Computed values

[PBEsol] orthorhombic cobalt nickel silicide (CoNiSi) in #62, (1 0 0) surface plane, 7.4 Å film: average nearest-neighbor distance = 2.272 angstrom, geometric slab thickness excluding atomic radii = 6.482 angstrom, smallest interatomic separation = 2.232 angstrom